Formula; Symmetry; Method; Remark; Formation energy per atom [eV per atom]; experiment
Zn5Pd; No. 65; PET-MAD-S 1.6 (machine-learned potential); -; -0.24; -
AgSr2SbO6; No. 87; HSE06 hybrid DFT; -; -1.68; -
SrZn2Ge2; P4/nmm; HSE06 hybrid DFT; doubtful: it includes the strain energy of another functional's geometry; -0.38; -
TaW3S4Se4; Cm; MS2; doubtful: it includes the strain energy of another functional's geometry; -0.75; -
Y2ScAg; P4/mmm; r2SCAN+rVV10; -; -0.10; -
HgCd2S2Te; No. 119; SevenNet-l3i5 (machine-learned potential); -; -0.39; -
Pt2Rh3Ru2; No. 12; PET-OMAD-S (machine-learned potential); -; 0.01; -
Rb4OBr2; No. 139; GGA-PBEsol; -; -1.50; -
Tl2KF7; No. 65; PET-MAD-S 1.6 (machine-learned potential); -; -2.27; -
CoTiP; No. 62; PET-OMat-S (machine-learned potential); -; -1.13; -
Al4GaAu3La2; No. 115; DFT-LDA; doubtful: it includes the strain energy of another functional's geometry; -0.79; -
Al3Ga2As3Sb2; No. 119; GGA-PBEsol; -; -0.22; -
Zn4Pt4Rh3IrSc4; No. 215; r2SCAN meta-GGA; -; -0.91; -
Zn2LuYP2O2; No. 10; MACE-MPA-0+D3(BJ) (machine-learned potential); -; -1.98; -
Zn2Cd3MgTe5Se; No. 8; HSE06 hybrid DFT; -; -0.67; -
ThCr2Si2-type HoFe2Si2; I4/mmm; r2SCAN meta-GGA; doubtful: it relaxed to a cell whose proportions differ from the given one's by over 8%; -0.62; -
Sn2Ru; No. 140; HSE06 hybrid DFT; -; -0.20; -
AlMo5Nb6; No. 71; HSE06 hybrid DFT; doubtful: it includes the strain energy of another functional's geometry; -0.19; -
GaNiFe2; No. 123; optB86b-vdW; doubtful: it includes the strain energy of another functional's geometry; -0.17; -
NbF4; No. 139; r2SCAN+rVV10; -; -3.20; -
Zn2Cd3Se3TeS; No. 8; PBEsol+D3(BJ); doubtful: it includes the strain energy of another functional's geometry; -0.45; -
AlAu2V8SiB4; No. 44; HSE06 hybrid DFT; -; -0.38; -
Ca5PdAg4; P4/mmm; optB88-vdW; doubtful: it includes the strain energy of another functional's geometry; -0.46; -
Sn5Ca3; No. 63; SevenNet-0 (machine-learned potential); -; -0.56; -
In3ScY2Se6; No. 12; GGA-PBEsol; -; -1.25; -
HgZnS2; Pmc21; GGA-PBEsol; -; -0.50; -
Mg2Mo3O8; P63mc; HSE06 hybrid DFT; doubtful: the cell's symmetry or starting geometry may have kept it from a lower structure; -2.20; -
ilmenite-type MgGeO3; -; GGA-PBEsol; -; -2.24; MgGeO3 (phase not stated): formation enthalpy -1208.3 kJ/mol (298 K)
AuPd3Ni3La2; No. 8; GGA-PBEsol; -; -0.51; -
VTlK2Se4; No. 121; OFR2; doubtful: it includes the strain energy of another functional's geometry; -0.93; -
SnTiZn2Na4S2Se6; No. 8; MACE-MPA-0+D3(BJ) (machine-learned potential); -; -0.90; -
ordered Sr0.5Ca0.5Si2; No. 119; r2SCAN+SOC; doubtful: it includes the strain energy of another functional's geometry; -0.40; -